PBEsol predicts that NbP (niobium phosphide) (P-6m2) (+0.5% (0001) biaxial strain) has a strain component in the direction normal to (0001) of -0.374 %.
PBE gives GeSi3 (P3m1) (-2.4% biaxial strain in the (0001) plane) a strain component in the direction normal to (0001) of 0.761 %.
r²SCAN gives Ge3N4 (germanium(IV) nitride) (P31c) (-2% (0001) biaxial strain) a strain component in the direction normal to (0001) of 1.340 %.
PBEsol gives Ag5As (R32) (-1.6% biaxial strain in the (0001) plane) a strain component in the direction normal to (0001) of 1.748 %.
PBEsol gives LiNbS2 (P-6m2) (-1% (0001) biaxial strain) a strain component in the direction normal to (0001) of 0.611 %.
r²SCAN predicts that TaSi2C3 (P3m1) (-2.4% (0001) biaxial strain) has a strain component in the direction normal to (0001) of 1.120 %.
PBEsol gives 312 MAX phase Ti3C2Ge (-0.75% (0001) biaxial strain) a strain component in the direction normal to (0001) of 0.425 %.
PBEsol predicts that Cd5Zn3SSe7 (R3m) (-1.2% biaxial strain in the (0001) plane) has a strain component in the direction normal to (0001) of 1.014 %.
PBEsol predicts that Zr2CN (R-3m) (-0.75% (0001) biaxial strain) has a strain component in the direction normal to (0001) of 0.477 %.
PBE+D3(BJ) predicts that NbSeTe (P3m1) (+2.25% (0001) biaxial strain) has a strain component in the direction normal to (0001) of -1.054 %.
PBE predicts that hexagonal nickel nitride (+1% (0001) biaxial strain) has a strain component in the direction normal to (0001) of -1.128 %.
rev-vdW-DF2 predicts that Ge2VSbTe5 (P3m1) (-1.5% biaxial strain in the (0001) plane) has a strain component in the direction normal to (0001) of 1.357 %.
rev-vdW-DF2 gives h-boron nitride (P63/mmc) (+1.5% (0001) biaxial strain) a strain component in the direction normal to (0001) of 0.249 %.
PBEsol predicts that Mg6S4TeSe (P3) (-1.2% (0001) biaxial strain) has a strain component in the direction normal to (0001) of 1.258 %.
PBE+D3(BJ) gives ordered TlGaS0.75Se1.25 (P3m1) (+2% (0001) biaxial strain) a strain component in the direction normal to (0001) of -1.581 %.
PBE gives Hf3Zr2N5 (R-3m) (-1% biaxial strain in the (0001) plane) a strain component in the direction normal to (0001) of 0.869 %.
PBEsol gives TaNbCo4 (P-6m2) (-1% biaxial strain in the (0001) plane) a strain component in the direction normal to (0001) of 0.784 %.
PBEsol predicts that Zn3S2Se (P3m1) (+1.2% (0001) biaxial strain) has a strain component in the direction normal to (0001) of -0.772 %.
PBEsol predicts that BiTe (bismuth monotelluride) (R-3m) (+0.75% (0001) biaxial strain) has a strain component in the direction normal to (0001) of -1.474 %.
PBE+D3(BJ) gives VSnS2Se2 (P3m1) (+1% (0001) biaxial strain) a strain component in the direction normal to (0001) of -0.885 %.
PBE+D3(BJ) gives SnReSSe3 (P3m1) (-1% (0001) biaxial strain) a strain component in the direction normal to (0001) of 1.156 %.
PBEsol gives AgCuAl3 (P3m1) (-1.6% (0001) biaxial strain) a strain component in the direction normal to (0001) of 1.350 %.
PBE+D3(BJ) gives NbMo3S4Se4 (P3m1) (+1.5% (0001) biaxial strain) a strain component in the direction normal to (0001) of -0.563 %.
PBE predicts that ordered In0.5Ga0.5N (R3m) (-3.6% (0001) biaxial strain) has a strain component in the direction normal to (0001) of 1.892 %.
PBE+D3(BJ) predicts that ordered W0.5Mo0.5Se2 (P-6m2) (+2.4% (0001) biaxial strain) has a strain component in the direction normal to (0001) of -0.913 %.
LDA predicts that MnSiSb2 (P3m1) (+3% (0001) biaxial strain) has a strain component in the direction normal to (0001) of -2.106 %.
PBEsol gives InGaNSb (P3m1) (-1% (0001) biaxial strain) a strain component in the direction normal to (0001) of 0.795 %.
PBE gives ordered Ge1.5Si1.5N4 (P-6) (+0.5% (0001) biaxial strain) a strain component in the direction normal to (0001) of -0.196 %.
PBEsol predicts that Zr3TiN4 (R-3m) (-1% biaxial strain in the (0001) plane) has a strain component in the direction normal to (0001) of 0.844 %.
PBE+D3(BJ) predicts that 1T-hafnium disulphide (P-3m1) (+1.5% (0001) biaxial strain) has a strain component in the direction normal to (0001) of -0.599 %.
PBE gives TaVN2 (P-6) (-1% (0001) biaxial strain) a strain component in the direction normal to (0001) of 0.468 %.
PBE predicts that Li2SbOF5 (P31) (+0.8% (0001) biaxial strain) has a strain component in the direction normal to (0001) of -0.287 %.